monoclinic hafnia [P2_1/c], hafnium-site technetium, μ_tot(q = +2) = 1 μB, μ_tot(q = +1) = 2 μB
functional: r2SCAN meta-GGA
remark: such values missed their lab check
emission width at 0 K (electron capture at charge +2): 0.50 eV

beta-Si3N4, substitutional Ti on the Si site (Ti(Si)), M_tot = 1 μ_B at q = -1, M_tot = 2 μ_B at q = -2
functional: r2SCAN meta-GGA
remark: such values missed their lab check
emission width at 0 K (hole capture at charge -2): 0.51 eV

diamond cubic Si [Fd-3m], complex formed by a monovacancy and a monovacancy (V(Si)–V(Si)), M_tot = 1 μ_B at q = -1, M_tot = 0 μ_B at q = -2
functional: r2SCAN meta-GGA
remark: the spin is unsure; may be a broken-symmetry spin state; such values missed their lab check
emission width at 0 K (hole capture at charge -2): 0.08 eV